| Compound | Space group | System | Theory | Remark | Result |
|---|---|---|---|---|---|
| AlBP2 | Pmn2_1 | zinc on the aluminum site, 1 in 8 | DFT-PBEsol | - | calculated energy gap between occupied and unoccupied states 0.000 eV |
| YSc5N6 | P4/mmm | neutral yttrium-on-scandium antisite (site 3 of 3), 48-atom cell | AM05 | - | calculated energy gap between occupied and unoccupied states 0.029 eV |
| Cr2MnZnF8 | C2/m | neutral Li interstitial, 24-atom cell | vdW-DF2 | not the ground state | calculated energy gap between occupied and unoccupied states 0.136 eV |
| K2Sb2SeTe3 | P1 | neutral Se-on-Sb antisite (site 1 of 2), 32-atom cell | DD-RSH-CAM | - | calculated energy gap between occupied and unoccupied states 0.883 eV; total spin moment ms of the cell 1 μ_B; maximum spin magnetic moment on a single atom 0.234 μ_B |
| AgGe2As3 | Cc | - | hybrid DFT (HSE06) | - | calculated energy gap between occupied and unoccupied states 0.051 eV |
| Ta3Zn2N | P4_132 | niobium on the tantalum site, 1 in 12 | hybrid DFT (HSE06) | - | calculated energy gap between occupied and unoccupied states 0.000 eV |
| ordered W0.5Mo0.5SSe | Pmn2_1 | gallium on the tungsten site, 1 in 4 | GFN1-xTB (tight binding) | doubtful: it relaxed to a cell whose proportions differ from the given one's by over 8% | calculated energy gap between occupied and unoccupied states 0.000 eV |
| ordered In0.75Al0.25As0.25Sb0.75 | Amm2 | sulfur on the arsenic site, 1 in 4 | hybrid DFT (HSE06) | - | calculated energy gap between occupied and unoccupied states 0.000 eV |
| ordered CdSe0.5Te0.5 | P3m1 | iodine on the tellurium site, 1 in 9 | DFT (LDA) | - | calculated energy gap between occupied and unoccupied states 0.000 eV |
| benitoite-type BaSi4O9 | - | boron on the silicon site (6-fold site), 1 in 8 | DD-RSH-CAM | - | calculated energy gap between occupied and unoccupied states 5.449 eV; total spin moment ms of the cell 1 μ_B; maximum spin magnetic moment on a single atom 0.725 μ_B |
| GeSi5 | R3 | neutral Ge vacancy (site 1 of 2), 48-atom cell | hybrid DFT (HSE06) | - | calculated energy gap between occupied and unoccupied states 0.000 eV; total spin moment ms of the cell 2 μ_B; maximum spin magnetic moment on a single atom 0.276 μ_B |
| TiS2 | I41/amd | Sr substituting for Ti, 1 in 8 | AM05 | - | calculated energy gap between occupied and unoccupied states 0.000 eV |
| MgCd3S2Se2 | R3m | Bi substituting for Mg, 1 in 4 | DD-r²SCANH | - | calculated energy gap between occupied and unoccupied states 1.088 eV; total spin moment ms of the cell 1 μ_B; maximum spin magnetic moment on a single atom 0.332 μ_B |
| CuCoSnS4 | Imma | Sb substituting for Co, 1 in 4 | BEEF-vdW | doubtful: the moment doesn't fit the electron count, so bands are partly filled on this k-mesh | calculated energy gap between occupied and unoccupied states 0.000 eV |
| In3Ga3As5Sb | Pmm2 | - | PBEsol+D3 | - | calculated energy gap between occupied and unoccupied states 0.000 eV |
| ordered Ga0.5Al0.5As0.25Sb0.75 | Cm | neutral gallium-on-antimony antisite (site 6 of 6), 48-atom cell | hybrid DFT (HSE06) | - | calculated energy gap between occupied and unoccupied states 0.000 eV |